r²SCAN+rVV10 predicts that Pr₁₀C₄Br₁₅ in P-1, #2 has an elastic tensor component C24 of 3.5 GPa, an elastic tensor component C25 of 0.8 GPa, an elastic tensor component C26 of 0.2 GPa, an elastic tensor component C34 of 2.7 GPa, an elastic tensor component C35 of 1.5 GPa and an elastic tensor component C36 of -4.6 GPa. DFT (r2SCAN) predicts that Ga₅Ir₄Co in P4/mmm, #123 has an elastic tensor component C11 of 361 GPa, an elastic tensor component C12 of 157 GPa, an elastic tensor component C13 of 183 GPa, an elastic tensor component C33 of 309 GPa, an elastic tensor component C44 of 84.1 GPa and an elastic tensor component C66 of 83.9 GPa. DFT (r2SCAN) gives anatase-type tin dioxide in I4₁/amd, #141 an elastic tensor component C11 of 322 GPa, an elastic tensor component C12 of 79.3 GPa, an elastic tensor component C13 of 122 GPa, an elastic tensor component C33 of 214 GPa, an elastic tensor component C44 of 40.3 GPa and an elastic tensor component C66 of 42.1 GPa. DFT (r2SCAN) predicts that MgSc2HfN4 in P2/m has an elastic tensor component C46 of -23.6 GPa. DFT (r2SCAN) gives FeSi₄As₄ in P1, #1 an elastic tensor component C24 of 26.4 GPa, an elastic tensor component C25 of -9.9 GPa, an elastic tensor component C26 of -5.2 GPa, an elastic tensor component C34 of -12.2 GPa, an elastic tensor component C35 of 7.5 GPa and an elastic tensor component C36 of 1.4 GPa. DFT (r2SCAN) predicts that PdTa₄ in Fmmm, #69 has an elastic tensor component C11 of 244 GPa, an elastic tensor component C12 of 182 GPa, an elastic tensor component C13 of 182 GPa, an elastic tensor component C22 of 267 GPa, an elastic tensor component C23 of 151 GPa and an elastic tensor component C33 of 315 GPa. DFT (r2SCAN) gives Au₃AgSr₂ in Cm, #8 an elastic tensor component C46 of 1.6 GPa. DFT (r2SCAN) predicts that InGd in P4/mmm, #123 has an elastic tensor component C11 of 63.3 GPa, an elastic tensor component C12 of 55.6 GPa, an elastic tensor component C13 of 50.2 GPa, an elastic tensor component C33 of 88.4 GPa, an elastic tensor component C44 of 50.9 GPa and an elastic tensor component C66 of 39.6 GPa. DFT (r2SCAN) gives La8RuAu2 in C2/m an elastic tensor component C46 of 2.8 GPa. DFT (r2SCAN) predicts that Gd₃BO₃S₃ in P-1, #2 has an elastic tensor component C44 of 47.1 GPa, an elastic tensor component C55 of 54.4 GPa, an elastic tensor component C66 of 46.5 GPa, an elastic tensor component C14 of -3.2 GPa, an elastic tensor component C15 of 9.2 GPa and an elastic tensor component C16 of 2.4 GPa. r²SCAN+U gives LaFeO4 in I41/amd an elastic tensor component C11 of 171 GPa, an elastic tensor component C12 of 26.3 GPa, an elastic tensor component C13 of 82.0 GPa, an elastic tensor component C33 of 286 GPa, an elastic tensor component C44 of 28.3 GPa and an elastic tensor component C66 of 4.3 GPa. DFT (r2SCAN) gives AgNaO in I4/mmm, #139 an elastic tensor component C11 of 86.5 GPa, an elastic tensor component C12 of 53.6 GPa, an elastic tensor component C13 of 24.1 GPa, an elastic tensor component C33 of 83.6 GPa, an elastic tensor component C44 of 12.8 GPa and an elastic tensor component C66 of 35.3 GPa. r²SCAN+U gives VUO₅ in Pbcm, #57 an elastic tensor component C44 of 96.2 GPa, an elastic tensor component C55 of 31.3 GPa and an elastic tensor component C66 of 34.8 GPa. DFT (r2SCAN) gives Pr2Mn3Sb4S12 in P-1 an elastic tensor component C44 of 28.1 GPa, an elastic tensor component C55 of 24.7 GPa, an elastic tensor component C66 of 26.4 GPa, an elastic tensor component C14 of 0.5 GPa, an elastic tensor component C15 of -13.3 GPa and an elastic tensor component C16 of -1.4 GPa. DFT (r2SCAN) predicts that Fe₂Sc₂Si₂C in C2/m, #12 has an elastic tensor component C44 of 118 GPa, an elastic tensor component C55 of 85.2 GPa, an elastic tensor component C66 of 78.3 GPa, an elastic tensor component C15 of 31.1 GPa, an elastic tensor component C25 of 16.1 GPa and an elastic tensor component C35 of -10.0 GPa. DFT (r2SCAN) gives Ir₅AgS₈ in F-43m, #216 an elastic tensor component C11 of 168 GPa, an elastic tensor component C12 of 115 GPa and an elastic tensor component C44 of 33.0 GPa.